Calculated properties

formula; space group; method; band centre from the valence band top (filled shells, Te 5s) [eV]; electrons per atom (filled shells, Te 5p); band centre from the valence band top (filled shells, Te 5p) [eV]
HgCsSiTe₃; C2/m, monoclinic; r2SCAN+rVV10; -10.54; 4.6; -1.87